First-principles data

r2SCAN meta-GGA gives La<sub>2</sub>Pd<sub>2</sub>ZnSn (Pc) (-1.2% (100) biaxial strain) a density of states within about 0.4 eV of the Fermi level of 0.612 states/eV per atom, an energy relative to the unstrained cell of 1.589 meV/atom and a mean in-plane stress, positive in tension of -0.928 GPa.
rev-vdW-DF2 predicts that WMo<sub>6</sub>C<sub>7</sub> (P-6m2) has a density of states within about 0.4 eV of the Fermi level of 0.217 states/eV per atom.